Calculated properties

Compound; Symmetry; Case; Theory; Remark; Result; experimental value
C9H6AuClN3PS3; P-1; under 6 GPa pressure; M11-L; -; electron effective mass m* 3.59 m_e; -
Cu2CdO4; I41/a; -; HSEsol; -; theoretical E_g 1.61 eV; -
In6NSb5; Pmmm; -; r2SCAN meta-GGA; -; atomic volume 25.4 Å³ per atom; -
Mo2Zr2S5Te3; P3m1; constrained to the Mo2W2S5Te3 lattice; SOGGA; -; "electronic DOS in a window of about ±0.4 eV centered on the Fermi energy 0.401 states/eV per atom; spin polarization near E_F 4.07 %; largest on-site spin moment 0.167 μ_B"; -
U3Si; I4/mmm; started as C2/m; PET-OMat-S (machine-learned potential); -; relative energy E_rel (reference: Fmmm structure) 0.000 meV per atom; -
FePt; Pm-3m; -; SCAN+rVV10; not the ground state; "electronic DOS in a window of about ±0.2 eV centered on the Fermi energy 1.022 states/eV per atom; average Fermi velocity 3.869 10⁵ m/s; spin polarization near E_F -73.06 %; largest on-site spin moment 3.229 μ_B; relative energy E_rel (reference: P4/mmm structure) 193.5 meV per atom"; FePt (CuAuI type, P4/mmm): ordered moment 2.8 μB (for Fe, 300 K, atomically ordered)
Zn8SSe7; P3m1; -; mBJ; -; theoretical E_g 2.80 eV; -
Pb2MgSi2O7; P-421m; constrained to the Ca2MgSi2O7 lattice; HSE06 hybrid DFT; -; theoretical E_g 3.79 eV; -
TiNi; R-3m; -; HSE06 hybrid DFT; doubtful: it includes the strain energy of another functional's geometry; formation enthalpy -0.07 eV atom⁻¹; TiNi (phase not stated): formation enthalpy -0.347 eV/atom (298 K)
AuPt5; C2/m; at 16 GPa; PET-OMat-S (machine-learned potential); -; atomic volume 15.0 Å³ per atom; -
NiAg2Cu2Ir2; P1; ordering with P1 symmetry, 68% of pairs unlike; WC; -; electronic DOS in a window of about ±0.4 eV centered on the Fermi energy 1.110 states/eV per atom; -
Ba3SrRh2O9; P-3m1; -; PET-OMat-S (machine-learned potential); without LO-TO splitting; maximum zone-center phonon frequency (no LO-TO splitting) 703 1/cm; -